Calculated properties

formula & space group & case & method & result \\
\hline
YNiGe₃ (yttrium nickel germanide) & Cmmm & - & r2SCAN & magnetization M 0.00 μB/atom \\
strontium metaniobate (SrNb₂O₆) & C2/m & window: 120 400 & PBEsol & highest zone-centre vibrational wavenumber excluding the longitudinal-optical (LO) shift 843 cm^-1 \\
Li₂CuP (lithium copper phosphide) & Cmcm & - & r2SCAN+rVV10 & theoretical density 3.12 g cm⁻³; decomposition energy (negative if stable) 45 meV/atom; cohesion energy 3.31 eV atom⁻¹ \\
Tl₂Se₃Cl₂ & C2 & - & r2SCAN+rVV10 & enthalpy of formation -0.67 eV atom⁻¹ \\
MgGa₂Te₂ (magnesium gallium telluride) & R3̄m & - & rev-vdW-DF2 & magnetization M 0.00 μB/atom \\
zirconium nitride fluoride (ZrNF) & R3̄m & - & r2SCAN+D4 & theoretical density 5.87 g cm⁻³; decomposition energy (negative if stable) 36 meV/atom \\
Tc₃B₄C & P6̄m2 & - & LDA & absorption length at 30.4 nm (TDDFT) 21.4 nm; absorption length at 58.4 nm (TDDFT) 5.2 nm; TDDFT reflectance at 30.4 nm 0.65 %; TDDFT reflectance at 58.4 nm 39.6 % \\
CsAg₃S₂ (cesium silver sulfide) & C2/m & - & r2SCAN+rVV10 & theoretical density 6.08 g cm⁻³; decomposition energy (negative if stable) -16 meV/atom; cohesion energy 3.25 eV atom⁻¹ \\
ZrVP (zirconium vanadium phosphide) & Pnma & - & r2SCAN & solar absorptance of a flat surface 43 %; localised surface plasmon Q factor (−ε1/ε2) for 633 nm light 0.00; reflectivity at 633 nm 54 %; reflectance contrast between polarisations at 633 nm 3 points; median-to-maximum ratio of the plasma frequencies along the three principal axes 0.98 \\
Y-Ru-Sn compound Y₃Ru₆Sn₅ & Immm & - & r2SCAN & maximum atomic magnetic moment μ_max 0.81 μ_B; μ_0M_s 0.00 T; Fermi-level spin polarization magnitude 0.0 %; E(lowest non-FM order) − E(FM) -10 meV per magnetic atom \\
GaSCl & Pnnm & - & vdW-DF3-opt2 & theoretical density 3.25 g cm⁻³; decomposition energy (negative if stable) -35 meV/atom \\
Li-Sn compound LiSn & P4/mmm & - & PBEsol & logarithmic average phonon frequency ω_log 11.6 meV; defect-free London length λL 28 nm; ξ_clean 817 nm; superconducting gap variation over the Fermi surface 29 %; λ⟨ω²⟩ 151 meV² \\